Pb2ScBa3O9 (P-3m1, no. 164), Sb_Pb, 1-in-4 replacement | r²SCAN | density of electronic states g(E) within roughly 0.4 eV on either side of the Fermi level 0.567 states/eV per atom
L12 FePd3 (Pm-3m) | vdW-DF-cx | density of electronic states g(E) within roughly 0.4 eV on either side of the Fermi level 1.011 states/eV per atom | spin polarization near the Fermi level -51.84 % | maximum spin magnetic moment on a single atom 3.331 μB; vs expt.: ordered moment = 2.7 μB (Cu3Au type, for Fe)